| formula | symmetry | system | method | remark | result |
|---|---|---|---|---|---|
| C8H26Al2N4 | P-1, #2 | - | rVV10 | doubtful: the cell isn't fully relaxed | ΔHf -0.23 eV per atom |
| MgZn6Te7 | R3m | +0.75% biaxial strain in the (11-20) plane | PBEsol | - | electron effective mass 0.09 mₑ |
| Pb2Bi2Se5 | P-3m1, #164 | lattice parameters set to Pb2Bi2S5 values | r²SCAN-L | - | N(E) within ~0.4 eV of EF 0.381 states/eV per atom |
| Ag2SnSiTe4 | P1, #1 | - | HSE06 | - | calculated electronic band gap 0.39 eV |